Simulation summary

TlTeF5 (Pnma) by r2SCAN+rVV10, harmonic => lowest frequency by r2SCAN with dispersion forces among the waves that double the primitive cell (negative if imaginary) 12.7 cm⁻¹, highest phonon at Γ without the LO shift by r2SCAN 596 cm⁻¹, lowest optical phonon at Γ (negative if imaginary) by r2SCAN 21 cm⁻¹, mean phonon frequency by r2SCAN 227 cm⁻¹, zero-point energy by r2SCAN 42.1 meV per atom, ratio of the lowest phonon gap's upper edge to its lower by r2SCAN with dispersion forces (1 if there is no gap) 1.17